When a C atom (in C4H12NO3Si; bonded to 3 H and N) of the adsorbed product of the step O-SiMe2(NMe2)* + O3 → O-SiMe2(NMeCH2-OOOH)* (earlier: SiMe2(NMe2)2 binds at O-H and loses NMe2 as HNMe2) on α-cristobalite SiO2(101) with 4.9 single silanols per nm² (coverage 0.61 per nm²) is calculated with r2SCAN+rVV10 (remark: the product may have lower forms), the bonded C–H distance is 1.09 angstrom, the bonded C–N distance is 1.48 angstrom and the Δz above the uppermost heavy atom of the adsorbate-free surface is 1.7 angstrom.